Computed values

CoFe [C2/m], +3% biaxial strain in the (001) plane, other dimensions held
functional: PBEsol+DMFT
largest local d moment surviving at long times in the paramagnet: 0.922 μB
largest instantaneous d-shell magnetic moment: 2.054 μB
ratio of the quasiparticle effective mass to the band mass: 1.978

Ba$_2$IrAu [#160], +1.2% equibiaxial strain in (0001)
functional: GGA-PBEsol
average Fermi velocity: 2.317 10⁵ m/s
energy relative to the unstrained structure: 2.933 meV per atom
⟨σ$_∥$⟩ (tension positive): 1.179 GPa

InCrGaF$_6$ [#5]
functional: PBEsol+SOC
maximum local spin moment: 3.674 μB
max. abs. orbital moment on a single atom: 0.018 μB

ordered Ta$_{0.5}$Nb$_{0.5}$Ru$_2$Co [#25]
functional: GGA-PBEsol
electronic density of states near the Fermi level (within about 0.2 eV): 1.094 states/eV per atom